Calculated properties

Calculations on a Ti atom occupying a Si lattice site neighboring a missing Si atom (TiSi–VSi) in 4H-SiC (at the h site of Si and the k site of Si, spin moment 2 μB in charge state -2 and 1 μB in charge state -3) with DD-r2SCAN yield a transition level ε(2-/3-) measured from the VBM of 2.79 eV and a transition level ε(2-/3-) measured down from the CBM of 0.71 eV.
With HSE06 on r2SCAN geometries, we obtain for platinum interstitial in amorphous Si2N2O (ensemble mean over amorphous models, lowest-energy site in each) (remark: not checked against measurements; a learned potential made the glass; the guest binds to a flaw of the glass in some cells; charge or spin leaves the guest in some cells; inside a band) a transition level ε(3+/2+) measured from the VBM of -1.11 eV.
With HSE06, we obtain for an oxygen divacancy (VO–VO) in α-quartz SiO2 (total magnetization (μB): 1 for q = +3, 0 for q = +2, metastable minimum for q = +2) (remark: one charge is never the lowest (negative U); an unsure charge correction) a transition level ε(3+/2+) measured from the VBM of 1.92 eV and a transition level ε(3+/2+) measured down from the CBM of 5.91 eV.
Calculations on nickel interstitial in amorphous La2O3 (ensemble mean over amorphous models, lowest-energy site in each) with r2SCAN (remark: not checked against measurements; a learned potential made the glass; charge or spin leaves the guest in some cells) yield a transition level ε(+/0) measured from the VBM of 2.48 eV.
With DD-RSH-CAM, we obtain for interstitial Ag in GaAl7N8 (space group Cm) (an ordered alloy) (remark: a lower state may be missing; less sure for a partly filled d or f shell; not converged with the cell's size; this method missed its lab check) a transition level ε(2+/+) measured from the VBM of 0.95 eV, a transition level ε(2+/+) measured down from the CBM of 5.03 eV, a transition level ε(+/-) measured from the VBM of 5.19 eV and a transition level ε(+/-) measured down from the CBM of 0.79 eV.
Calculations on Zn on Pb's site in PbZrO3 (space group Pbam) (on the 4g site with 4 O neighbours at a mean 2.50 Å) with G0W0 from r2SCAN + r2SCAN relaxation energies (remark: may be too deep; the host's gap is unsure; not converged with the cell's size; not checked against measurements) yield a transition level ε(0/2-) measured from the VBM of 3.48 eV.
Calculations on a Pd atom occupying a Zn lattice site (PdZn) in sphalerite ZnSe with DD-RSH-CAM (remark: less sure for a partly filled d or f shell) yield a transition level ε(+/0) measured from the VBM of 0.46 eV, a transition level ε(+/0) measured down from the CBM of 2.62 eV, a transition level ε(0/-) measured from the VBM of 1.57 eV and a transition level ε(0/-) measured down from the CBM of 1.52 eV.
Calculations on Ta in an interstitial position (Ta_i) in Mg1 Se2 Zn1 (space group P-4m2) (ordered phase of the alloy) with DD-RSH-CAM (remark: a lower state may be missing; spin-orbit coupling matters here, and is left out; less sure for a partly filled d or f shell; a charge may not be stable; this method missed its lab check) yield a transition level ε(4+/3+) measured from the VBM of 0.14 eV and a transition level ε(4+/3+) measured down from the CBM of 3.62 eV.